r2SCAN+SOC predicts that ReRh2 (Cmcm) (+2% biaxial strain in the (010) plane) has a cell volume per atom of 14.3 Å^3/atom.
r2SCAN predicts that intermetallic NbRuCu2 (P4/mmm, #123) (at the lattice parameters of NbRuIr2) has a mean distance to the closest neighbouring atom of 2.744 Å and an average distance from the Cu site to its 12 nearest neighbors of 2.750 Å.
r2SCAN gives intermetallic Ag3Au2Zn (P4/mmm, #123) (at the lattice parameters of Mg3Au2Zn) a c-axis resistivity scaling figure of merit (ρ0λ) of 10.22 10⁻¹⁶ Ω m².
WC predicts that C1 Hf2 N3 Nb2 (P4mm, #99) has a DOS near EF (about ±0.2 eV) of 0.342 states/eV per atom.
PBEsol gives intermetallic CaAg2Ga (R-3m, #166) a DOS near EF (about ±0.2 eV) of 0.379 states/eV per atom, an average electron speed at the Fermi level of 8.451 10⁵ m/s, a Hill-averaged shear modulus GH of 23.52 GPa, a polycrystalline Young's modulus (Hill) of 59.78 GPa, an elastic modulus C11 of 125.7 GPa and an elastic modulus C12 of 51.99 GPa.
HSE06 gives yttrium gold arsenide (YAu2As2) (P-3m1, #164) a lowest ω_opt(Γ) (< 0 if imaginary) of 48.05 1/cm.
HSE06 predicts that Ag1 Cd2 Cl2 F4 Tl1 (I4mm, #107) (P = 1 GPa) (remark: doubtful: it relaxed to a cell whose proportions differ from the given one's by over 8%) has a lowest ω_opt(Γ) (< 0 if imaginary) of -68.12 1/cm.
PBEsol+DMFT gives spinel MgTi2O4 (+1% equibiaxial strain in (110)) a maximum PM-phase persistent d-shell moment of 0.496 μ_B, a largest instantaneous d-electron local moment of 1.368 μ_B and a ratio of the quasiparticle effective mass to the band mass of 1.790.
r2SCAN gives SrPbSn2O6 (R3) (+1.6% uniaxial strain along [0001]) a cell volume per atom of 15.3 Å^3/atom.
r2SCAN predicts that C1 N3 Zr4 (R-3m, #166) (P = 6 GPa) has a cell volume per atom of 12.0 Å^3/atom.
LDA+SOC gives HfTe (I41md) (+6.75% shear strain between [110] and [001]) a lowest ω_opt(Γ) (< 0 if imaginary) of 96.39 1/cm.
PET-OMat-S (machine-learned potential) predicts that yttrium titanium niobium silicide (Y2TiNbSi2) (P-4m2, #115) has a lowest ω_opt(Γ) (< 0 if imaginary) of 121.1 1/cm.